Computed values

tetragonal CoNiIn2 (110) (space group P4/mmm), 8.6 Å film / DFT-LDA / electronic density of states near the Fermi level (within about 0.2 eV): 0.741 states/eV per atom / spin polarization P close to the Fermi level: -10.87 % / maximum site-projected spin moment: 0.367 μB
orthorhombic lanthanum diantimonide (LaSb2) (space group Cmce), (110) slab, 6.6 Å film / DFT (PBEsol) / electronic density of states near the Fermi level (within about 0.2 eV): 0.385 states/eV per atom
cubic Li2AuGa (110) (space group F-43m), 10.9 Å film / WC / electronic density of states near the Fermi level (within about 0.2 eV): 0.355 states/eV per atom
orthorhombic In2AuSb3 (space group Imm2) / r2SCAN+rVV10 / electronic density of states near the Fermi level (within about 0.2 eV): 0.409 states/eV per atom
tetragonal Li4RhH4 (001) (space group I4/m), 6.1 Å film / PBE+rVV10L / electronic density of states near the Fermi level (within about 0.2 eV): 0.173 states/eV per atom
tetragonal MnFe2Ni (110) (space group P4/mmm), 3.4 Å film / DFT (PBE) / electronic density of states near the Fermi level (within about 0.2 eV): 1.277 states/eV per atom / spin polarization P close to the Fermi level: -41.07 % / maximum site-projected spin moment: 3.063 μB
tetragonal Ti4CN3 (110) (space group P4/mmm), 10.7 Å film / DFT-LDA / electronic density of states near the Fermi level (within about 0.2 eV): 0.453 states/eV per atom
tetragonal TiHfCN (110) (space group P4/mmm), 4.5 Å film / DFT-LDA / electronic density of states near the Fermi level (within about 0.2 eV): 0.318 states/eV per atom
TaNbAl6 (space group C2/m), (010) surface, 3.8 Å film / r2SCAN meta-GGA / electronic density of states near the Fermi level (within about 0.2 eV): 0.892 states/eV per atom
niobium nitride (NbN), film, in (10-10) orientation,, about 8 Å thick / DFT (PBEsol) / electronic density of states near the Fermi level (within about 0.2 eV): 0.474 states/eV per atom
Ge3Si2C3 (space group P3m1), (11-20) surface, 8.2 Å film / DFT (PBE) / electronic density of states near the Fermi level (within about 0.2 eV): 0.265 states/eV per atom
Ti2CSi (space group P21/m) / AM05 / electronic density of states near the Fermi level (within about 0.2 eV): 0.512 states/eV per atom
ordered Ti0.5Zr0.5, film, in (100) orientation,, about 8 Å thick ({11-20} on the underlying hexagonal axes) / DFT-LDA / electronic density of states near the Fermi level (within about 0.2 eV): 1.396 states/eV per atom
Cu (space group Fm-3m), (111) surface, 8.4 Å film / r2SCAN meta-GGA / electronic density of states near the Fermi level (within about 0.2 eV): 0.327 states/eV per atom
Pt2GeSi (space group Pmn21), (100) surface, 7.3 Å film / WC / electronic density of states near the Fermi level (within about 0.2 eV): 0.425 states/eV per atom
silver (Ag), film, in (0001) orientation,, about 12 Å thick, with Al for the outermost Ag / DFT (PBE) / electronic density of states near the Fermi level (within about 0.2 eV): 0.331 states/eV per atom
orthorhombic ZrPtSi2 (010) (space group Pmc21), 6.9 Å film / DFT (PBEsol) / electronic density of states near the Fermi level (within about 0.2 eV): 0.728 states/eV per atom
trigonal RuIr (10-10) (space group P-3m1), 4.7 Å film / DFT (PBE) / electronic density of states near the Fermi level (within about 0.2 eV): 1.056 states/eV per atom
Sc2Ni2Sn (space group P4/mbm), (100) surface, 7.0 Å film / r2SCAN meta-GGA / electronic density of states near the Fermi level (within about 0.2 eV): 0.635 states/eV per atom
hafnium carbide (HfC), film, in (001) orientation,, about 12 Å thick, with Nb for the outermost Hf / r2SCAN meta-GGA / electronic density of states near the Fermi level (within about 0.2 eV): 0.162 states/eV per atom
VMoCo2Si2 (space group Pmn21), (100) surface, 3.5 Å film / DFT-LDA / electronic density of states near the Fermi level (within about 0.2 eV): 1.220 states/eV per atom
orthorhombic FeNiB2 (100) (space group Pmn21), 7.7 Å film / DFT-LDA (remark: doubtful) / electronic density of states near the Fermi level (within about 0.2 eV): 0.558 states/eV per atom
alpha-NiS (space group P63/mmc), (10-10) surface, 5.9 Å film / DFT (PBEsol) (remark: doubtful) / electronic density of states near the Fermi level (within about 0.2 eV): 0.559 states/eV per atom
monoclinic CoGe (space group C2/m) / r2SCAN meta-GGA / electronic density of states near the Fermi level (within about 0.2 eV): 0.491 states/eV per atom